DFT results

At the rev-vdW-DF2//r2SCAN+rVV10 level, the reaction C4H7O2* + H* → C3H8 + CO2* at a full inhibitor layer of butanoic acid (bound by nPrCOOH + OH* → C4H7O2* + H2O; 3.4 per nm²) on amorphous SiO₂ surface with an OH density of 4.1 nm⁻² (surface cell area 1.45 nm²) (remark: r2SCAN+rVV10 missed its lab check on layers' densities and losses; one patch of a glass that a learned potential made; the slab has a lower form) shows a reaction energy (to the separated products) of 1.82 eV.
According to PBE0-D3(BJ)/SMD//B3LYP-D4, the aqueous cleavage of the Si-N bond of Si(NH2)2F-NHSiH3 (a cluster model of silicon nitride) by HF with H3PO4 (3 further explicit waters, etchant at 1 mol/L, its parts already together, associative path) (remark: this method missed its lab check; in ωB97M-V/SMD it lies below a neighboring minimum, so is no barrier from that side) has a Gibbs energy of the second transition state relative to the separated reactants (H transfer, 25 °C) of -60.7 kJ/mol.
According to r2SCAN+rVV10, a free-standing (101) film of 3 cation layers cut from tetragonal (P42/nmc) ZrO2 (indexed on a 3.6 × 3.6 × 5.2 Å cell, with 4 H2O taken up on each face per 45 Å² cell) (remark: not checked against measurements; sensitive to the arrangement of H) has a magnitude of the difference between its faces' vacuum levels of 0.01 eV and a change in ionisation energy from the bare film (from the bulk band edge, mean of both faces) of -1.68 eV.
At the binary-encounter-Bethe (BEB) theory on Hartree-Fock orbitals with an ωB97M-V threshold level, gaseous Ru(NH2)3 (name: triamidoruthenium) (remark: not checked against measurements; Hartree-Fock's electronic state may differ from DFT's) shows a peak total electron-impact ionization cross section of 13.2 Å² and an electron energy at the peak of the ionization cross section of 78 eV.
According to DFT (r2SCAN), a Si dangling bond (backed by three C) near the interface of SiO2 on the polar faces of 4H-SiC (model 3) (0.6 Å into the 4H-SiC from interface 1, the Si face, (0001), of 4H-SiC against SiO2, total charge 0, reaction: Si• + H2 → Si-H + H) (remark: one path at one site in one model; the released atom ends up bonded, not free; the reactants have a lower arrangement; the same calculation in HSE06 missed its lab check) has a forward barrier of 0.37 eV and a reaction energy (final less initial state) of -1.78 eV.
According to DFT (r2SCAN), silicon at the coincidence-lattice interface between the (111) face of Cu and the (0001) face of Ru (one solute atom per 0.72 nm², with Ru strained -2.7% and -2.7% to fit a 13:12 surface-cell match at 16.1° rotation) (remark: not checked against measurements; an idealized interface, with no sites tried inside the Ru) has a segregation energy from a substitutional site in bulk Cu (negative if bound) (most stable site) of -0.51 eV.
At the DFT (r2SCAN) level, Zr substituting for Al at the Σ5 (310)[001] symmetric tilt grain boundary in CsCl-type NiAl (substituting on the most open Al site, one solute atom per 0.78 nm²) (remark: not checked against measurements) shows a segregation energy from a substitutional site in bulk NiAl (negative if bound) of -0.84 eV.
According to PBEsol on r2SCAN+rVV10 geometries, rutile TiO₂ with 2 Ti replaced by Al and 1 oxygen vacancy in a supercell of 8 formula units ((101) film with 50% of its lattice mismatch to MoO₂ taken up as strain, most stable arrangement identified, space group P1, axes as in ideal rutile) (remark: this method missed its lab check) has an optical permittivity along a of 5.29, an optical permittivity along b of 5.42 and an optical permittivity along c of 6.44.
At the r2SCAN-D4//ωB97X-D3(BJ) level, the gas-phase dissociative electron attachment e⁻ + GaEt2Cl → GaEt2 + Cl⁻ (remark: not checked against measurements) shows a thermochemical threshold energy at 0 K of 1.12 eV.
According to DFT (r2SCAN), cubic NTi [Fm3̄m] (under uniaxial compression along [100], all other stress components relaxed) has a true compressive stress (at 12% compressive strain) of 135.6 GPa.
According to DD-r2SCAN, gold substituting for silicon (Au_Si) in 4H-CSi [P6₃mc] (h configuration on the Si sublattice, M(q = -2) = 1 μ_B, M(q = -3) = 0 μ_B) (remark: such barriers missed their lab check, and real ones can be far lower) has a classical capture barrier from the configuration-coordinate curves (electron capture at charge -2) of 0.15 eV and a Marcus capture barrier (electron capture at charge -2) of 0.15 eV.
At the hybrid DFT (HSE06) level, strontium substituting for aluminum (Sr_Al) in AlN (remark: a lower state may be missing; the host's gap may be too narrow; not checked against measurements) shows a transition level above valence band (+1/0) of 0.68 eV, a transition level below conduction band (+1/0) of 4.92 eV, a transition level above valence band (0/-1) of 1.29 eV and a transition level below conduction band (0/-1) of 4.30 eV.